Calculations on the (101) face of NbWB (#63) with r2SCAN yield a work function of 4.69 eV.